First-principles data

Q: What does r²SCAN+D3(BJ)-ATM give for CdZn2In2O6 [R3m] (remark: doubtful: it includes the strain energy of another functional's geometry)?
A: The formation energy from the elements is -1.6 eV atom⁻¹.

Task: estimate the optPBE-vdW result for TiMnAu4 [C2/m].
Answer: formation energy from the elements -0.3 eV atom⁻¹

Task: estimate the AM05 result for TaMoCo6 [P-6m2] (remark: doubtful: it includes the strain energy of another functional's geometry).
Answer: formation energy from the elements -0.2 eV atom⁻¹

Task: estimate the r²SCAN result for Mo6AlSn [Pm-3].
Answer: formation energy from the elements -0.1 eV atom⁻¹

Q: What does vdW-DF-cx give for Cs2ThSnS4 [P2/m] (remark: doubtful: it includes the strain energy of another functional's geometry)?
A: The formation energy from the elements is -1.5 eV atom⁻¹.

Q: What does optPBE-vdW give for HfTiNb2Se8 [C2/m]?
A: The formation energy from the elements is -1.0 eV atom⁻¹.

Task: estimate the r²SCAN result for SrLaAu2P2 [P-3m1].
Answer: formation energy from the elements -1.1 eV atom⁻¹

Q: What does r²SCAN give for In3AuSb4 [I-42m]?
A: The formation energy from the elements is -0.1 eV atom⁻¹.

Task: estimate the PET-OMat-S (machine-learned potential) result for Be2Cd2S3Se [P3m1].
Answer: formation energy from the elements -0.6 eV atom⁻¹

Task: estimate the rVV10 result for ScSb3SeTe5 [R3m].
Answer: formation energy from the elements -0.4 eV atom⁻¹

Task: estimate the r²SCAN+rVV10 result for HfZrPtTe5S [Cm].
Answer: formation energy from the elements -0.8 eV atom⁻¹

Task: estimate the HSE result for Ba2PdPtH8 [C2/m].
Answer: formation energy from the elements -0.6 eV atom⁻¹

Task: estimate the PET-MAD-S 1.6+D3(BJ) (machine-learned potential) result for HfS2Br2 [P-1].
Answer: formation energy from the elements -1.5 eV atom⁻¹

Q: What does r²SCAN give for Sm3CoSn [Pm-3m] (remark: doubtful)?
A: The formation energy from the elements is -0.3 eV atom⁻¹.

Q: What does MACE-MPA-0+D3(BJ) (machine-learned potential) give for CuAgS4O10 [P-1]?
A: The formation energy from the elements is -1.1 eV atom⁻¹.

Q: What does r²SCAN give for ZnCd2Hg3Te6 [P3m1]?
A: The formation energy from the elements is -0.4 eV atom⁻¹.

Q: What does GGA-PBEsol give for Hg2Mg3S4Se [R3m]?
A: The formation energy from the elements is -0.9 eV atom⁻¹.

Task: estimate the GGA-PBEsol result for Ta4TiC2N3 [P3m1].
Answer: formation energy from the elements -0.9 eV atom⁻¹

Q: What does GGA-PBEsol give for Co2RhNi3Sc6 [Immm]?
A: The formation energy from the elements is -0.5 eV atom⁻¹.

Task: estimate the DFT-LDA result for Ti2Pt2GeC [R3m].
Answer: formation energy from the elements -0.2 eV atom⁻¹

Task: estimate the GGA-PBEsol result for Na2SrOsO6 [Fm-3m].
Answer: formation energy from the elements -1.6 eV atom⁻¹

Task: estimate the GGA-PBEsol result for ScZr3N4 [Cmmm].
Answer: formation energy from the elements -2.0 eV atom⁻¹

Task: estimate the rMS-RPBEl result for In2Ga2SSe3 [Cm] (remark: doubtful: it includes the strain energy of another functional's geometry).
Answer: formation energy from the elements -0.5 eV atom⁻¹

Q: What does PET-MAD-S 1.6+D3(BJ) (machine-learned potential) give for NaAgS [Cmme] (remark: doubtful: it relaxed to a cell whose proportions differ from the given one's by over 8%)?
A: The formation energy from the elements is -0.8 eV atom⁻¹.

Task: estimate the r²SCAN result for Ti2Ga3B [Imm2].
Answer: formation energy from the elements -0.2 eV atom⁻¹

Task: estimate the GGA-PBEsol result for Ba3SrSbBr5 [Imm2].
Answer: formation energy from the elements -2.0 eV atom⁻¹

Q: What does MS-PBEl give for TiCu3Al4 [P4/mmm]?
A: The formation energy from the elements is -0.3 eV atom⁻¹.

Q: What does MACE-MPA-0 (machine-learned potential) give for BaSr3Ni4Si4 [I4mm]?
A: The formation energy from the elements is -0.5 eV atom⁻¹.

Task: estimate the PET-OMAD-S (machine-learned potential) result for InGa5BAs7 [R3m].
Answer: formation energy from the elements -0.1 eV atom⁻¹

Q: What does revTPSS give for ZnSnO3 [Amm2]?
A: The formation energy from the elements is -1.3 eV atom⁻¹.

Task: estimate the GGA-PBEsol result for In4PAsSb2 [P3m1].
Answer: formation energy from the elements -0.1 eV atom⁻¹

Task: estimate the r²SCAN result for Al6BAs7 [R3m].
Answer: formation energy from the elements -0.5 eV atom⁻¹